First-principles data

| formula | space group | functional | result |
|---|---|---|---|
| 1T-VS2 | P-3m1 | r2SCAN+rVV10 | ρλ figure of merit along the worst transport axis 962 ×10⁻¹⁶ Ω m²; spin polarisation of the current 13 % |
| orthorhombic Y4ZnGa3 | Imm2, No. 44 | r²SCAN | 4d-projected local density of states at the Fermi level per eV per yttrium atom 0.81; 3d-projected local density of states at the Fermi level per eV per zinc atom 0.015; 4s-projected local density of states at the Fermi level per eV per gallium atom 0.009; 4p-projected local density of states at the Fermi level per eV per gallium atom 0.31 |
| V2CrSi6 | C222 | r²SCAN | bulk modulus K 186 GPa |
| C5H9Cl5MoNO2 | P21 | r2SCAN+rVV10 | minimum nitrogen–hydrogen bond distance d_min 1.03 Å; minimum hydrogen–carbon bond distance d_min 1.09 Å; minimum carbon–oxygen bond distance d_min 1.19 Å; minimum molybdenum–oxygen bond distance d_min 1.65 Å; minimum carbon–chlorine bond distance d_min 1.77 Å; minimum molybdenum–chlorine bond distance d_min 2.34 Å |
| orthorhombic CuAsO3 | Pmma, No. 51 | HSE06 | magnitude of the largest Cu magnetic moment within atomic spheres 0.73 μB; magnitude of the largest O magnetic moment within atomic spheres 0.11 μB |
| PrFeSi | P4/nmm | r²SCAN | elastic shear modulus 36.7 GPa; Young's modulus 94.5 GPa; negative ratio of transverse to axial strain 0.29; D_calc 6.20 g/cc; bulk modulus B 73.7 GPa; Ranganathan–Ostoja-Starzewski anisotropy index 0.85 |
| YNbN2 | P63/mmc | r2SCAN shifted to the HSE06 gap | RI at 589 nm (polarization ⊥ c) 4.45; refractive index nc at 589 nm 4.47 |
| trigonal AcAlV2O8 | P-3m1, No. 164 | r2SCAN + spin-orbit coupling | r²SCAN bandgap including SOC 3.62 eV |